Computed values

Task: estimate the r2SCAN result for an O atom (bonded to 1 Ga and 3 Zn; 2.91 Å from the defect) at an O vacancy with one H 2.1 Å away (charge +1; as H on metal; the missing O was bonded to 3 Ga; the metals nearest to the vacant site are Ga at 1.9 Å, Ga at 2.2 Å, Ga at 2.4 Å, Zn at 2.6 Å and Zn at 2.7 Å) in amorphous Ga-Zn oxide (Ga:Zn = 1:2) (remark: such values missed their lab check; a learned potential made the glass).
Answer: quadrupole coupling C_Q of ¹⁷O -3.09 MHz and field-gradient asymmetry η 0.80

Task: estimate the RPBE on r2SCAN geometries result for the recoil ejection of AlBr2 from the surface of Br-modified Al(111) (10.9 Br nm⁻² added to the bare surface) (whole AlBr2 group kicked along the outward surface normal, 2 Al–Br bonds to the surface, group's Al atom 2.06 Å below the topmost atom, 0.83 nm² cell, 0 K) (remark: the same calculation in r2SCAN missed its lab check on differences between elements' cohesive energies).
Answer: frozen-atom removal energy (to take neutral AlBr2 far away with every atom frozen) 2.28 eV